Calculated properties

| Crystal | Space group | Functional | Remark | Highest-frequency Γ mode without LO–TO splitting [1/cm] |
|---|---|---|---|---|
| NiPtCo3Mn5 | P4mm, tetragonal | MACE-MPA-0 (machine-learned potential) | without LO-TO splitting | 269 |